DFT results

When a two-layer SnSSe on SnS₂ heterostructure in the AbC CaB stacking, with S-Sn-Se sequence from the bottom in the top layer (stacking order: bottom → top, anions: uppercase, in-plane lattices: strained to match) is calculated with optB86b-vdW (remark: not checked against measurements), the electrostatic potential jump from the vacuum below to the vacuum above is 324.4 mV.